- H-covered Si(001)-2×1, with one P atom just under the site, reaction BH3(g) + H* → BH2* + H2(g) (exchange with a surface group; the two bonds swap partners) at a surface Si atom, 2.36 nm² cell: r2SCAN+rVV10 (remark: the saddle covers only a later part of the step) d(B–Si) at the TS (bond formed) 1.99 Å, transition-state interatomic distance of the H–H bond made in the reaction 0.76 Å, R(B-H) in the transition-state geometry, bond broken 2.01 Å, R(Si-H) in the transition-state geometry, bond broken 3.02 Å, lower bound on the magnitude of the imaginary frequency at the transition state 434 cm⁻¹
- gaseous W(NHSiH2NHSiH2Cl)Cl4: ωB97X-D3(BJ) μ 2.12 D
- Cu (111), bare, reaction Ru(tmm)(CO)3 → Ru(tmm)(CO)2* + CO* (Ru(tmm)(CO)3 = tricarbonyl(trimethylenemethane)ruthenium) at a full inhibitor layer of ethanethiol (bound by EtSH → C2H5S* + ½ H2; 6.1 per nm²), 1.48 nm² cell, gas at 10 Pa: transition-state theory on optB88-vdW//r2SCAN+rVV10 (remark: not checked against measurements; a surface atom is drawn up, over an unknown barrier; no saddle was found; the product can fall back, so it assumes a further step that takes 1 s; the products lie above the transition state; with estimated vibrations) log10 of the net rate per site in s⁻¹ at 150 °C, ignoring competing reactions -26.4, log10 of the net rate per site in s⁻¹ at 250 °C, ignoring competing reactions -23.9, log10 of the net rate per site in s⁻¹ at 350 °C, ignoring competing reactions -22.1
- gas-phase reaction PH2Ph → PH + C6H6: transition-state theory on r2SCAN-D4//PBE0-D3(BJ) (remark: not checked against measurements; a structure keeps a stray imaginary mode; the products need a change of spin) log10 k∞ (s⁻¹) at 200 °C -11.5, log10 k∞ (s⁻¹) at 300 °C -7.2, log10 k∞ (s⁻¹) at 400 °C -4.1
- layer of NH2 adsorbed on the silicon-terminated (021) face of ZrSi2 (indexed with c < a < b), 0.92 nm² cell: rev-vdW-DF2 (remark: the surface itself rearranges; at best metastable in rev-vdW-DF2; may be far too high, as forms that rebuild the surface were set aside) work function Φ at 15.3 nm⁻² 2.39 eV, mean net charge per adsorbate from Bader analysis, coverage 15.3 per nm² -0.79 e
- indium gallium oxide (amorphous, 2 In per 1 Ga), metal atom (of those within 4 Å) whose 1s level changes most at an O vacancy (charge +2): DFT (r2SCAN) (remark: such values missed their lab check; a learned potential made the glass; some sites aren't minima in HSE06; some sites include a lasting rearrangement of the glass) mean absolute ⁷¹Ga quadrupolar coupling constant C_Q over 4 sites where that atom is Ga 19.4 MHz, lower end of the range of unsigned ⁷¹Ga quadrupole couplings C_Q at 4 such gallium sites 9.0 MHz, maximum absolute ⁷¹Ga quadrupolar coupling constant C_Q among 4 sites where that atom is Ga 30.8 MHz, 1σ scatter in the magnitude of C_Q(⁷¹Ga) over 4 sites occupied by Ga 11.0 MHz
- diamond cubic silicon in Fd-3m, nitrogen–boron defect pair (N_Si–B_Si), charge 0, C3v symmetry: HSE06 at r2SCAN's lattice mean N–Si distance over 3 neighbors of the defect N atom in a 64-site cell with one k-point 1.849 Å, mean B–Si distance over 3 neighbors of the defect B atom in a 64-site cell with one k-point 2.041 Å
- tetragonal (P4mm) BaTiO3(001) sandwiched between short-circuited Ir(001) electrodes, 16 cation planes thick, ending in TiO2 below and BaO above, fcc Ir strained to fit the film, abrupt single-domain model, polarized away from the top interface: HSE06 band edges on the r2SCAN+rVV10 line-up (remark: this method missed its lab check; carriers spilled into the film in r2SCAN+rVV10, so barriers and fields reflect a pinned band edge, not the interface) electron Schottky barrier height with polarization pointing away from the interface 0.32 eV, electron injection barrier at the electrode to which the polarization points 0.17 eV, hole injection barrier at the electrode from which the polarization points away 3.00 eV, p-type SBH (polarization into the interface) 3.16 eV
- indium zinc oxide (amorphous, 1 In per 2 Zn), O atom (bonded to 2 In and 2 Zn; 3.52 Å from the defect) at interstitial H (charge -1; as H on metal; nearest metals Zn at 1.7 Å, Zn at 1.8 Å, In at 2.1 Å, Zn at 3.1 Å and Zn at 3.7 Å): DFT (r2SCAN) (remark: not checked against measurements; a learned potential made the glass; usually not the lowest form at this charge; without the cell's charged background, about 0.2 eV higher per unit of positive charge; with the core hole its sign may differ) initial-state O 1s core-level binding energy shift relative to the O average in the defect-free film 0.10 eV, ΔEB(O 1s, initial state) with respect to the same site in the defect-free cell -0.03 eV
- (001)-oriented polar orthorhombic Hf0.5Zr0.5O2 (space group Pca2_1) between short-circuited (110)-oriented molybdenum electrodes, 8 cation planes thick, ordered alloy, bcc Mo strained to fit the film, abrupt single-domain model, polarization counted from cubic fluorite, with 1/2 H added for each outermost cation at its top interface, polarized away from the top interface: PBEsol on r2SCAN+rVV10 geometries (remark: the same calculation in HSE06 missed its lab check) electron Schottky barrier height with polarization pointing away from the interface 1.33 eV, electron injection barrier at the electrode to which the polarization points 1.17 eV, hole injection barrier at the electrode from which the polarization points away 2.71 eV, p-type SBH (polarization into the interface) 2.87 eV
- Ru(0001) surface with a 1/4 ML p(2×2) oxygen adlayer in hcp hollow sites, O atom (bonded to 3 Ru of the surface; one of 2 alike) of reacted O2 (split into 2 × O (on Ru)), coverage 0.99 per nm²: PBEsol ΔSCF on r2SCAN+rVV10 geometries (remark: other products may be lower) O 1s core-level binding energy (CLBE, Fermi-level reference, aligned to one measured peak) 530.25 eV
- bcc Mo(100) under a thin melt-quenched SiO2 layer, layer of 40 atoms per nm², mean of 2 samples, 159 Å² surface cell: LAK + Boltzmann transport (remark: the same calculation in r2SCAN missed its lab check; a learned potential made the layer; the bare face reconstructs in this cell) complement of the specularity parameter, 1 - p (0 for specular scattering) 0.833, resistivity increase due to surface scattering times film thickness, per surface, for thick films 11.19 μΩ cm nm